Simulation summary

RPBE predicts that a germanium dangling bond with two Si back-bonds and one Ge back-bond near the SiO<sub>2</sub>/Si<sub>0.25</sub>Ge<sub>0.75</sub>(001) interface, Si<sub>0.25</sub>Ge<sub>0.75</sub> relaxed (1.4 Å into the Si0.25Ge0.75 from interface 1, total charge 0, reaction: Ge• + NH3 → Ge-NH2 + H) (remark: one path at one site in one model; the released atom ends up bonded, not free; an end point may not be fully relaxed; the path dips below its start; not checked against measurements) has an energy of the initial state relative to the neutral dangling bond alone and NH3 in the gas of 0.88 eV.
r2SCAN+rVV10 predicts that the etch step (*Ge)GeF3 + Br(g) → *Ge• + GeBrF3(g) (Br• breaking the last Ge-Ge back bond; once the site has reacted with 2 F2) on Ge(110), with one F on each top Ge atom (1.36 nm² cell) has a Ge-Br distance at the transition state (a bond that the reaction forms) of 2.88 Å, a Ge-Ge distance at the transition state (a bond that the reaction breaks) of 2.46 Å and a lower bound on the transition state's imaginary frequency of 153 cm-1.
r2SCAN+rVV10 predicts that the reaction O-H* + Si2Cl6 → O-Si(SiCl3)Cl2* + HCl (first ligand exchange; SiCl3 = trichlorosilyl) on a-HfO<sub>2</sub> surface with an areal OH density of 6.7 × 10¹⁴ cm⁻² (computational cell spanning 1.19 nm^2) (remark: one patch of a glass that a learned potential made) has a highest occupied level of the slab (before the step, relative to vacuum) of -5.68 eV and a lowest unoccupied level of the slab (before the step, relative to vacuum) of -1.43 eV.
HISS predicts that Zn substituting for Hf near the a-HfO<sub>2</sub>/a-InGaZnO<sub>4</sub> interface (located 2.6 Å from interface 2 within amorphous HfO<sub>2</sub>, 6 O nearest neighbours, E<sub>F</sub> at VBM(a-InGaZnO<sub>4</sub>), μ referenced to hcp Zn, hcp Hf) (remark: one site in one model; a hybrid's energy for a metal is a doubtful reference; not checked against measurements) has a formation energy (charge -1) of 11.85 eV and a formation energy (charge -2) of 13.71 eV.
DFT-r2SCAN gives P<sub>O</sub> in corundum-type Ga<sub>2</sub>O<sub>3</sub> (q = +5, P displaced from the lattice site on relaxation, similar to a vacancy–interstitial complex) a displacement of P from the lattice site of 1.36 Å.
harmonic transition-state theory on RPBE//rev-vdW-DF2 predicts that MoO<sub>2</sub>F<sub>2</sub>* → MoO<sub>2</sub>F* + F* on Mo(110) precovered with 10.7 NH/nm² (periodic surface cell of 1.12 square nanometres) (remark: the barrier may be too high, as the path starts above the reactants' lowest state; the layer rearranges into a higher form than its reference, and a lower one may exist; may be too fast, as any rise to the separated fragments isn't counted) has a log10 of the reaction probability per collision from the gas (300 °C, if the layer doesn't block it) of -6.1.
r2SCAN+rVV10 gives (111)-oriented bixbyite-phase Y<sub>2</sub>O<sub>3</sub> with HBr adsorbed on its previously bare surface at an areal density of 6.2 nm⁻² (in-plane supercell area: 1.94 nm2) (remark: a rebuilt layer, which a real surface needn't reach; from a provisional projection) a mean ICOHP of the intact back bonds to Y before the modification (surface O bonded to 1 H of the added atoms) of -4.45 eV and a mean ICOHP of the intact back bonds to Y after the modification (surface O bonded to 1 H of the added atoms) of -2.91 eV.
RPBE//rev-vdW-DF2 gives the reaction Rh(cod)(Cp)* + O* → Rh(cod)* + cyclo[CH(O)CHCHCHCH]* on Rh(211) (cod: 1,5-cyclooctadiene) (remark: this method puts whole depositions too far uphill; an adsorbate's ring lies on the surface, and has nearly left its metal) a reaction energy (each species adsorbed separately) of -1.43 eV.
LAK on r2SCAN geometries gives a Zn atom (bonded to 4 O; 3.73 Å from the defect) at an O vacancy with one H 3.7 Å away (charge -1; as H on metal; the missing O was bonded to 1 In, 1 Ga and 2 Zn; the metals nearest to the vacant site are Ga at 1.2 Å, Ga at 1.7 Å, Ga at 2.8 Å, Zn at 3.0 Å and In at 3.3 Å) in a-InGaZnO<sub>4</sub> (cooling rate 3 K/ps) (remark: such values missed their lab check; a learned potential made the glass; it may ionize in a larger cell; metals trap two of the electrons, and in HSE06 such forms are almost never as stable as charge +1) a quadrupole coupling C_Q of ⁶⁷Zn of -21.9 MHz.
DFT-r2SCAN gives interstitial O in ZrB2 [P6/mmm] (under 1 bar each of H2O and H2, if no compound forms) (remark: not checked against measurements) a log10 of the solubility in O atoms per host atom (100 °C) of -51.0, a log10 of the solubility in O atoms per host atom (400 °C) of -29.2 and a log10 of the solubility in O atoms per host atom (800 °C) of -19.0.
r2SCAN+rVV10 on rev-vdW-DF2 geometries gives an ordered monolayer of the phosphonic acid C4H11O3P (R-PO(OH)2 → RPO3* + H2, R = butyl) on bare Ag(111) substrate (3.97 molecules/nm², 2 per cell) (remark: not checked against measurements) a reaction energy per molecule (from the uncoated surface and the gas, negative if favourable) of -0.31 eV and a work function of the uncoated surface of 4.55 eV.
HSE06 ΔSCF on r2SCAN+rVV10 geometries predicts that an F atom (bonded to Ga of the surface; F-surface Ga 1.74 Å) of reacted NF3 (split into N2 (with N from the slab, on Ga) and 3 × F (on Ga)) on clean GaN(10-10) (adsorption density 1.01 nm⁻²) (remark: its lab check passed, but had no case like this; other products may be lower) has a core-level F 1s binding energy (from the vacuum level of the adsorbate-free surface, calibrated to one measured line) of 688.95 eV.